- gas-phase protolysis Rh(MeCp)(chd) + HCl → Rh(chd)Cl + MeCpH, MeCpH: 1-methylcyclopentadiene, chd: 1,3-cyclohexadiene: transition-state theory with Eckart tunneling on r²SCAN-D4//ωB97X-D3(BJ) (remark: the same calculation in ωB97M-V missed its lab check on rates) log₁₀ of the rate coefficient in cm³ molecule⁻¹ s⁻¹ at 100 °C in the high-pressure limit -23.6, log₁₀ of the rate coefficient in cm³ molecule⁻¹ s⁻¹ at 200 °C in the high-pressure limit -21.5, log₁₀ of the rate coefficient in cm³ molecule⁻¹ s⁻¹ at 300 °C in the high-pressure limit -20.1, log₁₀ of the rate coefficient in cm³ molecule⁻¹ s⁻¹ at 400 °C in the high-pressure limit -19.1
- gas-phase ligand exchange Ru(EtCp)2 + Al(CH3)3 → Ru(EtCp)(CH3) + Al(EtCp)(CH3)2: transition-state theory with Eckart tunneling on PBE0-D3(BJ)//ωB97X-D3(BJ) (remark: not checked against measurements; in ωB97M-V at 300 °C it's limited by the products' separation, so only an upper bound) log₁₀ of the rate coefficient in cm³ molecule⁻¹ s⁻¹ at 100 °C in the high-pressure limit -49.2, log₁₀ of the rate coefficient in cm³ molecule⁻¹ s⁻¹ at 200 °C in the high-pressure limit -40.3, log₁₀ of the rate coefficient in cm³ molecule⁻¹ s⁻¹ at 300 °C in the high-pressure limit -34.6, log₁₀ of the rate coefficient in cm³ molecule⁻¹ s⁻¹ at 400 °C in the high-pressure limit -31.1
- vapor-phase oxidative addition (OA) step CuI + H2 → CuH2I: transition-state theory with Eckart tunneling on ωB97M-V//ωB97X-D3(BJ) (remark: this method missed its lab check on rates; needs a change of spin, so may be far slower; may be far slower at low pressure; a path in another spin may be far faster) common logarithm of the limiting high-pressure second-order rate constant in cm³/(molecule·s) at 100 °C via the triplet pathway -56.1, common logarithm of the limiting high-pressure second-order rate constant in cm³/(molecule·s) at 200 °C via the triplet pathway -46.4, common logarithm of the limiting high-pressure second-order rate constant in cm³/(molecule·s) at 300 °C via the triplet pathway -40.1, common logarithm of the limiting high-pressure second-order rate constant in cm³/(molecule·s) at 400 °C via the triplet pathway -35.5
- the gas-phase oxidative addition RhCl(CO)2 + N2H4 → Rh(NH2)2Cl(CO)2: transition-state theory with Eckart tunneling on ωB97M-V//ωB97X-D3(BJ) (remark: this method missed its lab check on rates; spin-contaminated; may be far slower at low pressure; the pair may be trapped as a complex) log₁₀ of the rate coefficient in cm³ molecule⁻¹ s⁻¹ at 100 °C in the high-pressure limit -24.7, log₁₀ of the rate coefficient in cm³ molecule⁻¹ s⁻¹ at 200 °C in the high-pressure limit -22.6, log₁₀ of the rate coefficient in cm³ molecule⁻¹ s⁻¹ at 300 °C in the high-pressure limit -21.1, log₁₀ of the rate coefficient in cm³ molecule⁻¹ s⁻¹ at 400 °C in the high-pressure limit -20.0